Computed values

calcium oxyapatite (Ca10O(PO4)6) | r2SCAN meta-GGA | ρ_calc: 3.09 g/cc | ΔE vs. competing phases: 3 meV per atom | cohesive energy (E_coh): 5.88 eV atom⁻¹
rhombohedral graphite (carbon) | r2SCAN+D4 | ρ_calc: 2.26 g/cc | ΔE vs. competing phases: 0 meV per atom | total DOS at the Fermi energy: 0.00 per eV per atom; vs experiment: C (graphite, P63/mmc): density 2.3 g/cm³ (HOPG)
BaSb2As in C2 | r2SCAN+rVV10 | ρ_calc: 5.87 g/cc | ΔE vs. competing phases: 3 meV per atom | cohesive energy (E_coh): 3.44 eV atom⁻¹ | total DOS at the Fermi energy: 0.09 per eV per atom
hexagonal Sc2MgN in P63/mmc, No. 194 | r2SCAN meta-GGA | ρ_calc: 2.99 g/cc | ΔE vs. competing phases: 48 meV per atom | cohesive energy (E_coh): 4.71 eV atom⁻¹ | total DOS at the Fermi energy: 0.51 per eV per atom
FeB-type thorium monosilicide | r2SCAN meta-GGA | ρ_calc: 8.86 g/cc | ΔE vs. competing phases: -29 meV per atom | cohesive energy (E_coh): 6.02 eV atom⁻¹ | total DOS at the Fermi energy: 0.55 per eV per atom; vs experiment: density 8.962 g/cm³ (X-ray)
tetragonal Pr2TeSe2 in I-42d, No. 122 | r2SCAN+rVV10 | ρ_calc: 6.56 g/cc
trigonal CaAl2Se4 in P-3m1, No. 164 | r2SCAN+rVV10 | ρ_calc: 3.79 g/cc | ΔE vs. competing phases: 93 meV per atom | cohesive energy (E_coh): 4.24 eV atom⁻¹
tetragonal BaLaZr3Os2SnS in P4/nmm, No. 129 | r2SCAN meta-GGA | ρ_calc: 7.92 g/cc | ΔE vs. competing phases: 18 meV per atom | cohesive energy (E_coh): 6.08 eV atom⁻¹ | total DOS at the Fermi energy: 0.29 per eV per atom